r2SCAN gives Si dangling bond back-bonded to two N and one O near the Si4O5N2/Si(001) interface (4.1 Å into the amorphous Si4O5N2 from interface 1, total charge 0, reaction: Si• + H2S → Si-SH + H) (remark: one path at one site in one model; the end was held apart, and is no minimum; a doubtful saddle; no saddle lies above both ends; only H's modes are counted; not checked against measurements) a ZPE correction to the forward barrier (H) of -0.190 eV, a zero-point energy correction to the forward activation energy, with deuterium of -0.134 eV, a zero-point vibrational energy correction to the reverse activation barrier, ordinary hydrogen (¹H) of 0.000 eV, a ΔZPE of the reverse barrier with deuterium of 0.000 eV, a ΔE_ZPE (reaction, H) of -0.190 eV and a zero-point energy contribution to ΔE of reaction, with deuterium of -0.134 eV.

LDA predicts that perovskite PbTiO3 with 2 Zr for Ti in 8 formula units (one quasi-random cell, stress-free, space group P4mm, pseudocubic axes a ≤ b ≤ c, single domain at 0 K and fixed strain) (remark: the same calculation in r2SCAN+rVV10 missed its lab check; functionals give different forms of the perovskite cell; the cell is polar, so this may be a frozen ferroelectric's response) has a directionally averaged static relative permittivity εr of 115, a static relative permittivity along the a axis of 160, a static relative permittivity along the b axis of 160 and an εc(0) of 24.4.

HISS predicts that a N substitutional on O (NO) in theta-alumina (space group C2/m, No. 12) (O site, CN = 3 (Al), d_avg = 1.79 Å, M = 1 μB (q = 0), 0 μB (q = -1), metastable at q = -1) (remark: such barriers missed their lab check, and real ones can be far lower) has a classical thermal barrier for electron capture from the 1D configuration-coordinate model, starting charge state 0 of 1.01 eV, a Marcus barrier for electron capture in charge state 0 of 1.03 eV, a hole capture barrier Eb (classical, CCD, initial charge state q = -1) of 1.37 eV and a hole capture barrier from Marcus theory (initial charge state -1) of 1.24 eV.

HSE06 gives Fe on Ga's site with added H near the interface of Si3N4 on the polar faces of GaN (at a depth of 3.2 Å in GaN, measured from interface 1 between its Ga face (0001) and Si3N4) (remark: one site in one model; its depth differs with its charge) a M_tot (spin) for charge state 0 of 4 Bohr magnetons and a maximum Hirshfeld spin moment on a single atom (Fe), charge state 0 of 3.54 Bohr magnetons.

RPBE predicts that a 2-atom Zn cluster on Cu(111) (unreacted with the surface) (remark: the same calculation in r2SCAN+rVV10 missed its lab check) has an energy of the heaped or upright form relative to the flat-lying form of 0.38 eV.

r²SCAN+rVV10 predicts that the reaction Si-H* + SiH2(NHtBu)2 → Si-NHtBu* + SiH3(NHtBu) (ligand's swap with surface hydrogen) on Si(100)-2×1 slab with the dangling bond of every dimer atom saturated by one H (1.18 nm² supercell) (remark: its k-points omit Γ, so the gap may be too wide) has a computed E_gap (thin slab, incl. surface states, before reaction) of 1.69 eV, a computed thin-slab band gap including surface states at the transition state of 1.66 eV and a computed HOMO–LUMO gap of the thin slab after reaction (including surface states, any gaseous by-product removed) of 1.63 eV.

HSE06//r²SCAN+rVV10 predicts that the reaction HBr(g) → HBr(surface, split or whole) on pristine GaN(10-10) after adsorption of 9.1 HBr/nm² (0.99 nm² surface cell) (remark: not checked against measurements; a rebuilt layer, which a real surface needn't reach) has a mean ΔE_rxn from zero up to this coverage of -2.03 eV and an interval-averaged reaction energy (coverage from 6.1/nm² to the current coverage) of -0.64 eV.

HSE06 predicts that the Nb–N complex (NbHf–NO) in monoclinic hafnium oxide (space group P2_1/c, No. 14) (charge -1, spin 1/2, on the O site with 4 Hf at a mean 2.20 Å, about C1 symmetry, nucleus: Hf with 7 O at 2.05 to 2.25 Å, 3.44 Å from the atom with the most spin) (remark: hardly checked against measurements for such a metal; the isotropic part lacks core polarization) has a ¹⁷⁷Hf isotropic hyperfine parameter a_iso of 13.7 MHz and a dipolar ¹⁷⁷Hf hyperfine coupling constant T (A∥ = a_iso + 2T) of -0.30 MHz.

r²SCAN ΔSCF predicts that an In atom (neighbours O at 2.13, 2.15, 2.17, 2.19 and 2.46 Å; H at 1.84 Å; nearest metal In at 2.98 Å; 1.84 Å from the defect) at an O vacancy holding one H (charge +1; as H on metal; the missing O was bonded to 3 In and 2 Zn; nearest metals Zn at 1.9 Å, In at 2.1 Å, In at 2.5 Å, In at 2.7 Å and Zn at 2.7 Å) in amorphous indium zinc oxide with an atomic In:Zn ratio of 1:2 (remark: not checked against measurements; a learned potential made the glass; without the cell's charged background, about 0.2 eV higher per unit of positive charge) has a ΔBE(In 3d) relative to the In mean in the defect-free film of -0.08 eV.

r²SCAN+rVV10 predicts that a Si atom (in a molecule with no bond to the surface; bonded to 3 O and C) of intact adsorbed Si(nPr)(OMe)3 on hydroxylated α-cristobalite SiO2(101) (single silanols, 4.9 OH/nm²) (adsorbate coverage of 0.61 per nm²) has a distance from Si to its nearest bonded O neighbour of 1.63 Å, a longest Si–O bond of 1.64 Å, a length of the Si–C bond of 1.85 Å and a Δz above the uppermost heavy atom of the adsorbate-free surface of 2.1 Å.

RPBE//r²SCAN+rVV10 predicts that the etch step *RuO3 + *F → RuO3F(g) (the Ru is an adatom, and takes F from the terrace) on Ru(10-10) with a terrace F density of 1.1 per nm² (0.92 nm² surface cell) (remark: not checked against measurements; its electronic state is in doubt; r2SCAN+rVV10's magnetism here may be an artefact) has an ETS − EIS of 0.29 eV and a backward barrier from the adsorbed product state of 0.09 eV.

ωB97M-V/SMD//B3LYP-D4 with 12 explicit outer waters gives aqueous [Bi(C2H8N2)2(H2O)4]³⁺ (dodecahedral, singlet, ligand bound by 4 amine N; ligand, in any protonation state: ethylenediamine) a total outer-water charge (IAO) of 0.39 e.

PBEsol on HSE06 geometries predicts that a Pt substitutional on Zr (PtZr) in monoclinic zirconia (space group P2_1/c, No. 14) (charge -1, spin 1/2, about C1 symmetry, nucleus: O with 1 Pt at 2.15 Å and 3 Zr at 2.16 to 2.39 Å, 2.15 Å from the atom with the most spin) (remark: this charge is never the stable one) has a ¹⁷O A_iso of -9.92 MHz, a ¹⁷O anisotropic hfi parameter (A∥ − a)/2 of -2.26 MHz, a CQ(¹⁷O) of -4.16 MHz and a spin density integrated over the atom's Voronoi cell of 0.012 electrons.

HSE06 gives Pt on Ga's site in luzonite Ga3AlAs4 (space group P-43m) (an ordered alloy) an E_ZPL (electron capture, initial charge 0) of 0.87 eV, a Franck–Condon shift for electron capture at charge 0 of 0.18 eV, a mean phonon energy ħω for electron capture at q = 0 of 23 meV, a lower-bound Huang-Rhys factor for capture of an electron by the defect with charge 0 of 7.5, a configuration-coordinate crossing-point barrier for electron capture by the 0 charge state of 0.68 eV and a peak emission energy Eem for electron capture at charge 0 (if radiative) of 0.70 eV.

r²SCAN on HSE06 geometries gives Li on Zn's site next to Li on Zn's site in InGaZnO4 (space group P2/m) (Ga and Zn ordered in rows, charge -1, spin 1/2, about Cs symmetry, nucleus: Ga with 5 O at 1.88 to 2.12 Å, 1.89 Å from the atom with the most spin) a ⁶⁹Ga nuclear quadrupole coupling eQV_zz/h of -5.60 MHz and a spin density integrated over the atom's Voronoi cell of -0.011 electrons.

HSE06 on r²SCAN geometries predicts that an O atom (bonded to 2 Ga and 1 Zn; 3.40 Å from the defect) at an O vacancy (charge 0; the missing O was bonded to 1 Ga and 2 Zn; nearest metals Zn at 1.5 Å, Ga at 1.7 Å, Zn at 1.9 Å, Ga at 3.2 Å and In at 3.6 Å) in amorphous In-Ga-Zn oxide (In:Ga:Zn = 1:4:1) (remark: such values missed their lab check; a learned potential made the glass; includes a lasting rearrangement of the glass) has a ¹⁷O quadrupolar coupling constant C_Q of 6.06 MHz.